When CuPN2 (I-42d) is calculated with SCAN, the calculated band gap is 2.1 eV. We ran r²SCAN on ZnTiF$_6$ (R$\bar{3}$, No. 148) and found that its calculated smallest direct gap is 4.647 eV.